Computed values

formula; symmetry; case; functional; remark; result; experiment
sodium copper chloride (NaCuCl2); P3m1; (11-20) facet, 4.1 Å thick; HSE; -; computed minimum vertical band gap 3.630 eV; -
WSeTe; -; 2D sheet; GGA-PBEsol; doubtful; ionization potential (IP) 4.68 eV; -
zinc-blende SiGe; -; -; GGA-PBE; -; V/N 21.9 A^3/atom; -
aluminum antimonide (AlSb); P3m1; Al_{Sb}× center, 36-atom supercell at +0.8% (0001) epitaxial strain; GGA-PBEsol; -; "average outward breathing displacement of the defect's nearest neighbours -0.078 Å; maximum change in position of a host atom 0.096 Å"; -
SbVSe4; P2/m; 2D sheet, layer count 2; PBE+D3(BJ); -; "vertical distance between the top and bottom atoms 8.819 Å; average layer-to-layer distance 5.688 Å"; -
AuSb2; Pa-3; Ag substituting for Au, 1 in 8; r²SCAN; -; "lattice constant a 6.740 Å; mean dopant–neighbour distance over the 6 closest atoms 2.814 Å; relative change in mean atomic volume 0.161 %"; -
scandium aluminum indium nitride (Sc4AlInN6); C2/m; -; r²SCAN; -; V/N 11.1 A^3/atom; -
potassium tungsten chloride (K2WCl6); Fm-3m; -; GGA-PBE; -; enthalpy of formation -1.34 eV atom⁻¹; formation enthalpy = -1380 kJ/mol (single crystal, 298 K)
Ag2HgSiTe4; I-42m; -; LDA; doubtful; "GH 15.68 GPa; aggregate Young's modulus Y (VRH) 42.95 GPa; C11 67.45 GPa; C12 48.52 GPa; C13 48.87 GPa; C33 66.37 GPa"; -
rhodium tantalum oxide (RhTaO4); I4_1md; (110) facet, 9.5 Å thick; revTPSS; -; ionization potential (IP) 6.47 eV; -
yttrium aluminum nitride (YAlN2); P3m1; (11-20) facet, 6.9 Å thick; HSEsol; -; computed bandgap 2.58 eV; -
tantalum niobium tungsten sulfide (TaNbW2S8); Pmm2; -; PBE+D3(BJ); doubtful; N(E) within ~0.4 eV of EF 0.343 states/eV per atom; -
intermetallic Cu4Al3; R-3m; -; GGA-PBEsol; without LO-TO splitting; highest optical phonon frequency at Γ 307 1/cm; -
hafnium titanium vanadium nitride (Hf2Ti2VN5); I4mm; C_{N} center (next to 4 Hf and 2 Ti), 20% C substitution; GGA-PBE; -; "N(E) within ~0.4 eV of EF 0.482 states/eV per atom; spin polarization P close to the Fermi level 22.79 %"; -
NiTiCl6; R3; sheet, 1 layer; GGA-PBEsol; doubtful; electron effective mass 5.22 m_0; -
scandium gallium nitride (Sc2GaN3); I4/mmm; (001) facet, 19.7 Å thick; HSE; -; ionization potential (IP) 4.12 eV; -